* InGaAsSb in P-4m2: HSE06 calculated largest spacing between adjacent energy levels near the Fermi level 0.234 eV, calculated HOMO-LUMO gap 0.234 eV
* orthorhombic La2AlGa in Cmcm: vdW-DF3-opt1 density of electronic states g(E) within roughly 0.4 eV on either side of the Fermi level 0.681 states/eV per atom
* monoclinic Sn3Ge4 in Cm, neutral point defect V_Ge (site 4 of 8), 42-atom cell, Sn-rich: PBEsol ΔE_f 1.5 eV
* rhombohedral VRu3Te6 in R-3: AM05 (remark: doubtful: it includes the strain energy of another functional's geometry) E_form -0.2 eV per atom
* orthorhombic Bi3InTe6 in Cmc2_1: LDA calculated largest spacing between adjacent energy levels near the Fermi level 0.275 eV, calculated HOMO-LUMO gap 0.275 eV
* orthorhombic CsRbMgSn in Amm2, point defect Sb_Sn (site 1 of 2), 1 in 8: PET-OMat-S (machine-learned potential) substitution energy E_sub -0.7 eV
* rhombohedral BaCa in R-3m, point defect Y_Ca, 1 in 16: r2SCAN density of electronic states g(E) within roughly 0.4 eV on either side of the Fermi level 1.442 states/eV per atom
* Au3Al2 in Pnma, (100) surface, 17.9 Å film: r2SCAN work function Φ 4.4 eV
* tetragonal Al2AsBi (110) surface in I-42d, 6.4 Å film: MS0 (remark: doubtful: it includes the strain energy of another functional's geometry) surface formation energy 0.7 J/m²
* trigonal NaAg2TlSe2 (11-20) surface in P-3m1, 6.7 Å film: HSE06 valence band maximum below the vacuum level 5.2 eV
* PdNiIn4 in Fmmm, neutral Pd vacancy, 24-atom cell, from the pure elements: r2SCAN+rVV10 (remark: doubtful: it includes the strain energy of another functional's geometry) ΔE_f 1.3 eV
* TiAl in Pmma, Hf substituting for Ti (next to 6 Al and 6 Ti), 1 in 16: r2SCAN+rVV10 substitution energy E_sub 0.3 eV
* Cs4Te5Se in Cm: PET-OMAD-S+D3(BJ) (machine-learned potential) polycrystalline shear wave velocity 1.374 km/s, θ_D from the mean sound velocity 135.5 K
* β-Y2Si2O7 in C2/m: LDA calculated largest spacing between adjacent energy levels near the Fermi level 4.706 eV, calculated HOMO-LUMO gap 4.706 eV
* orthorhombic MgAg14Al in Amm2, neutral point defect V_Ag (site 4 of 7), 32-atom cell, from the pure elements: PET-OMAD-S (machine-learned potential) ΔE_f 0.9 eV
* monoclinic BaCuNiF6 in C2: r2SCAN highest spin moment of any atom 1.761 Bohr magnetons, median photon energy of the optical transitions 12.66 eV
* trigonal Ag5Cu4 in P-3m1: EAM (force field) elastic stiffness coefficient c44 31.39 GPa, ν_H 0.357, polycrystalline P-wave velocity 4.343 km/s, polycrystalline shear wave velocity 2.046 km/s, θ_D from the mean sound velocity 278.8 K
* tetragonal Sc2RuPd (110) surface in P4/mmm, 6.8 Å film: v2-sregTM calculated band gap 0.0 eV
* monoclinic HgZn2SeTe2 in Pm: Stillinger-Weber (force field) bulk modulus B_0 58 GPa
* orthorhombic BiSbTe in Pnma, neutral point defect Bi_Te, 24-atom cell, from the pure elements: PET-OMat-S (machine-learned potential) ΔE_f 0.7 eV
* tetragonal CaAg2Zn2 (100) surface in I4/mmm, 4.2 Å film: HSE06 calculated band gap 0.0 eV
* monoclinic Ru2CoNiGe4 (010) surface in Cm, 7.5 Å film: r2SCAN density of electronic states g(E) within roughly 0.2 eV on either side of the Fermi level 0.544 states/eV per atom
* tetragonal ZrV2Ga4 in I4/mmm: r2SCAN density of electronic states g(E) within roughly 0.4 eV on either side of the Fermi level 0.441 states/eV per atom
* trigonal Pd2In3 in P-3m1, point defect Y_Pd, 8.33% Y: PBEsol density of electronic states g(E) within roughly 0.4 eV on either side of the Fermi level 0.337 states/eV per atom